First-principles data

crystal; space group; system; method; remark; result
TiLa3P5; P63/mcm; -; r2SCAN with spin–orbit coupling; The undoped crystal's own electrons and holes change the coefficient by 10 μV/K or more up to 10²¹ per cm³ at 300 K, up to 10²¹ at 600 K and up to 10²¹ at 900 K, and the second set's often at heavier doping and lower temperature too. Those values hang on the overlap, and on giving electrons and holes the same relaxation time. r2SCAN can close a real gap. HSE06 gives these bands no gap; "Seebeck coefficient at zero doping and 300 K with 1/τ(E) ∝ DOS(E) 0 μV/K; Seebeck coefficient at zero doping and 600 K with 1/τ(E) ∝ DOS(E) 17 μV/K; Seebeck coefficient at zero doping and 900 K with 1/τ(E) ∝ DOS(E) 26 μV/K"
NbTiO4; C2/m; -; r2SCAN+U; -; mean atomic volume 13.1 Å3/atom
TaCuF6; R-3; electron transport; HSE06 with spin–orbit coupling; The electrons are so heavy that they may hop rather than move in bands, which the calculation assumes; "thermopower S with 1e+18 carriers/cm³ at 900 K -893 μV/K; thermopower S with 1e+19 carriers/cm³ at 900 K -695 μV/K; thermopower S with 1e+20 carriers/cm³ at 900 K -496 μV/K; thermopower S with 1e+21 carriers/cm³ at 900 K -296 μV/K"
SnIn2MgAs4; I-42m; electron transport; HSE06 with spin–orbit coupling; -; "thermopower S with 1e+18 carriers/cm³ at 300 K -157 μV/K; thermopower S with 1e+19 carriers/cm³ at 300 K -48 μV/K"
NaLaS2O8; P-1; electron transport; r2SCAN with spin–orbit coupling; The electrons are so heavy that they may hop rather than move in bands, which the calculation assumes; "thermopower S with 1e+18 carriers/cm³ at 300 K -867 μV/K; thermopower S with 1e+19 carriers/cm³ at 300 K -669 μV/K; thermopower S with 1e+20 carriers/cm³ at 300 K -470 μV/K; thermopower S with 1e+21 carriers/cm³ at 300 K -271 μV/K"
AlBS3; Cmc21; evaluated at temperature T = 600 K; r2SCAN+rVV10; -; "median group velocity of heat-carrying phonons along the direction of lowest thermal conductivity 2.3 km s⁻¹; median relaxation time of heat-carrying phonons along the lowest-κ direction 70 ps"
CuBaSeF; P4/nmm; -; r2SCAN; -; ε(0) 13.0
Bi2SnMg; I-42d; -; r2SCAN+rVV10; -; "√⟨u²⟩ per Cartesian component for Mg at 298 K 0.180 Å; √⟨u²⟩ per Cartesian component for Sn at 298 K 0.153 Å; √⟨u²⟩ per Cartesian component for Bi at 298 K 0.158 Å"
ZnGeAsP; I212121; -; r2SCAN; -; "second-order elastic constant C44 63.9 GPa; second-order elastic constant C55 62.9 GPa; second-order elastic constant C66 62.8 GPa"
InMg2PN4; Pmn21; electron transport; HSE06 with spin–orbit coupling; -; "thermopower S with 1e+18 carriers/cm³ at 300 K -343 μV/K; thermopower S with 1e+19 carriers/cm³ at 300 K -160 μV/K; thermopower S with 1e+20 carriers/cm³ at 300 K -45 μV/K"
NaP; P212121; -; r2SCAN; -; "frequency of the most intense IR-active phonon 181 cm^-1; I_IR of the strongest band 61.3 km/mol; sum of infrared (IR) band intensities 301 km/mol; largest ω_LO among the polar modes 397 cm^-1"
cristobalite-type BPO4; I-4; evaluated at temperature T = 600 K; r2SCAN; -; "phonon frequency at 50% of cumulative κ_lat (grain size 100 nm) 169 cm^-1; phonon frequency at 90% of cumulative κ_lat (grain size 100 nm) 379 cm^-1"
rhombohedral ScCuO2; -; -; r2SCAN; -; "√⟨u²⟩ per Cartesian component for Cu at 0 K 0.052 Å; √⟨u²⟩ per Cartesian component for Sc at 0 K 0.043 Å; √⟨u²⟩ per Cartesian component for O at 0 K 0.053 Å"
Ni2YSbO6; R3; evaluated at temperature T = 600 K; r2SCAN+U; -; "cubic force at classical thermal amplitudes (% of harmonic) 20; percent 4-phonon contribution to τ⁻¹ of heat-carrying phonons 6; Wigner coherence term as a percentage of total κ_L 11"
Ca2BaF8; C2/m; -; r2SCAN; has imaginary modes; "high-frequency dielectric constant 2.86; RI 1.69; birefringence magnitude 0.475; electronic zero-frequency reflectivity R(0) 0.066; electronic polarizability 14.8 Å³ per formula unit; largest ω_LO among the polar modes 524 cm^-1"
TiMnSr3O7; I4mm; -; r2SCAN+U; -; "u_rms,∥c(Sr, 298 K) 0.066 Å; root mean square atomic displacement (Sr, ⊥ c, 298 K) 0.076 Å; u_rms,∥c(Mn, 298 K) 0.052 Å; root mean square atomic displacement (Mn, ⊥ c, 298 K) 0.054 Å; u_rms,∥c(Ti, 298 K) 0.069 Å; root mean square atomic displacement (Ti, ⊥ c, 298 K) 0.054 Å"